Within PBEsol on rescaled r2SCAN geometries, He trapped at a vacancy of N in MoN (Pnma) (He next to 4 Mo and 3 N) (remark: not checked against measurements) is found to have a binding energy of interstitial He to the vacancy (positive if they attract, without zero-point energy) of 1.30 eV and a binding energy of interstitial He to the vacancy (positive if they attract, with zero-point energy from r2SCAN) of 1.36 eV.
He at a vacancy trap site in aluminum (Fm3̄m) (He next to 12 Al) was studied in r2SCAN+rVV10 on rescaled r2SCAN geometries (remark: not checked against measurements), where its binding energy of interstitial He to the vacancy (positive if they attract, without zero-point energy) equals 2.71 eV and its binding energy of interstitial He to the vacancy (positive if they attract, with zero-point energy from r2SCAN) equals 2.72 eV.
Within r2SCAN+rVV10 on rescaled r2SCAN geometries, He trapped at a vacancy of Al in TiAl3 (I4/mmm) (the lowest of the inequivalent Al sites, He next to 4 Ti and 8 Al) (remark: not checked against measurements) is found to have a binding energy of interstitial He to the vacancy (positive if they attract, without zero-point energy) of 2.58 eV and a binding energy of interstitial He to the vacancy (positive if they attract, with zero-point energy from r2SCAN) of 2.63 eV.
He trapped at a vacancy of C in WC (P-6m2) (He next to 4 W and 1 C) was studied in r2SCAN+rVV10 on rescaled r2SCAN geometries (remark: not checked against measurements), where its binding energy of interstitial He to the vacancy (positive if they attract, without zero-point energy) equals 1.40 eV and its binding energy of interstitial He to the vacancy (positive if they attract, with zero-point energy from r2SCAN) equals 1.44 eV.